* rocksalt-structured AlN with 37.5% of its cation sites taken by Mg and 12.5% by W, stress-free, one quasi-random Al24Mg18W6N48 cell: r2SCAN+rVV10 cell volume normalised by the number of cation sites 18.44 Å3
* single W atom adsorbed on the Cu(100) surface at 1/4 ML I coverage: r2SCAN+rVV10 (remark: the added element's arrangement is assumed) d_TS(ad–Cu), shortest, lowest-barrier hop 2.32 Å, z_TS − z_top(clean) for the lowest-barrier hop -0.10 Å, Bader partial charge at the lowest-barrier hop's transition state 0.73 e, magnitude of the Hirshfeld atomic spin population N↑ − N↓ of the adatom at the easiest hop's saddle point 2.51 μ_B
* rutile TiO2 codoped with 1 Sc_Ti and 1 Sb_Ti per 16 f.u., lowest arrangement found, stress-free, space group Fmmm, the ideal rutile cell's axes a ≤ b: LDA (remark: not checked against measurements; functionals disagree on whether it's polar; undoped rutile TiO2 comes out much too soft; includes local shifts around the defects) P_ionic from formal oxidation states 0.0 μC/cm²
* monoclinic ZrO2, Se incorporated on the O sublattice, on the O site with 3 Zr neighbours at a mean 2.09 Å, net spin 0 μB at charge 0 and 1 μB at charge -1: HSE06 (remark: such energies were too low in their lab check) vertical photoionisation energy for electron release from charge state -1 1.07 eV